formula; symmetry; method; result
Ba2NiVO6; P4/mmm, No. 123; CHGNet 0.3.0 (machine-learned potential); "arithmetic mean of the Voigt and Reuss shear moduli 50.54 GPa; E_Hill 132.8 GPa; C11 196.5 GPa; C12 109.8 GPa; C13 87.97 GPa; C33 136.9 GPa"
FeCoPdMn; Pmmm, No. 47; PET-OMat-S (machine-learned potential); "arithmetic mean of the Voigt and Reuss shear moduli 58.74 GPa; E_Hill 157.1 GPa; ν (Hill average) 0.337; polycrystalline longitudinal sound velocity 5.276 km/s; aggregate shear-wave velocity V_S 2.617 km/s; elastic-constant Debye temperature T_D 368.5 K"